Simulation summary

formula  symmetry  theory  remark  relative energy E$_{rel}$ (reference: P3221 structure) [meV per atom]
SiO$_{2}$  #180  GGA-PBE  doubtful: it includes the strain energy of another functional's geometry  1.59